Simulation summary

Crystal; Symmetry; System; Functional; Areal ballistic conductance for transport normal to the (0001) plane [×10¹⁵ S/m²]; Areal ballistic conductance for transport normal to the (101̄0) plane [×10¹⁵ S/m²]; Areal ballistic conductance for transport normal to the (112̄0) plane [×10¹⁵ S/m²]; Areal ballistic conductance for transport normal to the (101̄1) plane [×10¹⁵ S/m²]
HfRhSn; P-62m; r2SCAN structure; LAK; 0.497; 0.0580; 0.0569; 0.432